First-principles data

Calculations on GaAlBN₃ (P3m1, no. 156) (pressurized to 10 GPa) with mBJ (remark: doubtful) yield a hole conductivity effective mass (directional harmonic mean) of 0.673 mₑ.